Calculated properties

When a (111)-oriented surface of MgAl$_{2}$GeN$_{4}$ [#121] is calculated with r2SCAN meta-GGA (remark: may be polar), the surface energy σ is 2.65 J/m^2.
We ran r²SCAN+rVV10 on a (100)-oriented surface of NaThSb$_{2}$ [#57] and found that its surface energy σ is 0.71 J/m^2.